1. VHfSi2O7 in No. 5, Se_O (site 1 of 4), 1-in-21 replacement: r2SCAN meta-GGA M_tot per cell 9 μ_B, maximum atom-resolved spin moment 2.401 μ_B
2. Cs2K2HgAs2 in R-3m, neutral Hg-on-As antisite, 28-atom cell: DFT (PBEsol) M_tot per cell 1 μ_B, maximum atom-resolved spin moment 0.063 μ_B
3. IrSr4O6 in No. 167, Rh_Ir, 1-in-4 replacement: DFT (PBEsol) M_tot per cell 3.998 μ_B, maximum atom-resolved spin moment 0.597 μ_B
4. WRb3O3F3 in No. 146, H_O, 1-in-9 replacement: DFT (PBEsol) M_tot per cell 1 μ_B
5. ordered In0.875Al0.125As in No. 160, neutral V_As (site 4 of 8), 48-atom host supercell: HSE06 hybrid DFT (remark: doubtful) M_tot per cell 1 μ_B
6. 2H-SnS2 in P-3m1, Be substituting for Sn, 1 in 9: r2SCAN+D3(BJ) (remark: doubtful: the moment doesn't fit the electron count, so bands are partly filled on this k-mesh) M_tot per cell 1.479 μ_B, maximum atom-resolved spin moment 0.185 μ_B
7. Sr3Ga3Ge2NbO14 in No. 150, Co_Ga, 1-in-6 replacement: SCAN+rVV10 M_tot per cell 4 μ_B, maximum atom-resolved spin moment 3.030 μ_B
8. GaSnCsF6 in No. 1, neutral F_i, 27-atom host supercell: r2SCAN meta-GGA M_tot per cell 1 μ_B
9. Sr2Sb2O2S3 in No. 12, neutral Sb_i, 27-atom host supercell: DFT (PBEsol) (remark: doubtful: the moment doesn't fit the electron count, so bands are partly filled on this k-mesh) M_tot per cell 0.726 μ_B, maximum atom-resolved spin moment 0.091 μ_B
10. ordered K0.5Li0.5CuCl2 in No. 23, neutral V_Cl, 32-atom host supercell: r2SCAN meta-GGA M_tot per cell 1 μ_B
11. VSr2N3 in No. 15, Sn_V, 1-in-4 replacement: r2SCAN+D3(BJ)-ATM M_tot per cell 1 μ_B, maximum atom-resolved spin moment 0.258 μ_B
12. Al5As3Se3 in No. 6, neutral As_i, 33-atom host supercell: r2SCAN meta-GGA M_tot per cell 1 μ_B, maximum atom-resolved spin moment 0.286 μ_B
13. Li4OBr2 in No. 139, Pt_Li (10-fold site), 1-in-36 replacement: DFT (PBEsol) M_tot per cell 1 μ_B, maximum atom-resolved spin moment 0.455 μ_B
14. FeRbS2O8 in No. 147, N_O (4-fold site), 1-in-24 replacement: DFT-LDA (remark: not the ground state) M_tot per cell 16 μ_B, maximum atom-resolved spin moment 4.129 μ_B
15. InNH5OF4 in No. 2, neutral V_F (site 4 of 4), 24-atom host supercell: DFT-LDA (remark: doubtful: the moment doesn't fit the electron count, so bands are partly filled on this k-mesh) M_tot per cell 0.710 μ_B, maximum atom-resolved spin moment 0.077 μ_B
16. GaScSr2O5 in No. 8, Zn_Ga, 1-in-4 replacement: mBEEF (remark: doubtful: the moment doesn't fit the electron count, so bands are partly filled on this k-mesh) M_tot per cell 0.778 μ_B, maximum atom-resolved spin moment 0.141 μ_B